Calculated properties

## Si dangling bond (backed by two C and one N) with added H near the interface of nitrided SiO2 on 4H-SiC(11-20), d = 0.7 Å into 4H-SiC from interface 2
HSE06 results
remark: one site in one model
net spin polarization N↑ − N↓ in charge state 0: 0.00 Bohr magnetons

## interstitial H near the a-SiO2/a-InGaZnO4 interface, 0.6 Å inside a-SiO2 from interface 2, coordinated by 1 O (q = +1) or 1 Si (q = -1)
HSE06 results
remark: one site in one model; its depth differs with its charge
net spin polarization N↑ − N↓ in charge state -1: 0.00 Bohr magnetons
distance from the H atom to its nearest bonded neighbor, Si, in the -1 charge state: 1.448 Å
IAO partial charge on H (charge state -1): -0.17 e

## oxygen vacancy (V_O) close to the interface between amorphous Al2O3 and amorphous InGaZnO4, a-Al2O3 side, 2.0 Å from interface 1, local coordination 2 Al + 1 In
HSE06 results
remark: one site in one model
net spin polarization N↑ − N↓ in charge state +2: 0.00 Bohr magnetons
d_min(Al-In) across the vacancy, q = +2: 3.66 Å

## Si vacancy near the SiO2/Si(001) interface (model 3), Si side of interface 2, 4.8 Å in, site bound to 4 Si
HSE06 results
remark: one site in one model; the defect moves or rebonds away from this site; the carrier is trapped on other atoms nearby
net spin polarization N↑ − N↓ in charge state -2: 0.00 Bohr magnetons
smallest Si-Si interatomic distance across the vacant site (charge state -2): 2.40 Å